Calculated properties

With rev-vdW-DF2, we obtain for CF3CO adsorbed on the Ir(111) surface a shortest interfacial O–Ir bond, adsorbate O to surface Ir of 2.16 Å, a shortest interfacial C–Ir bond, adsorbate C to surface Ir of 1.96 Å, a d_O–C of the adsorbed species of 1.26 Å, an intra-adsorbate C–C bond length of 1.55 Å and a d_max(C-F) within the adsorbate of 1.35 Å.